Computed values

Formula & Symmetry & Theory & Density (RPA) [g/cm³] \\
\hline
Si$_3$O$_4$N$_2$H$_2$ & No. 121 & derived from the RPA on the volume (on r2SCAN's orbitals) & 1.81 \\